Calculated properties

DFT-r2SCAN predicts that CdSbAsO6 (P-31c) has a formation enthalpy of -1.5 eV/atom.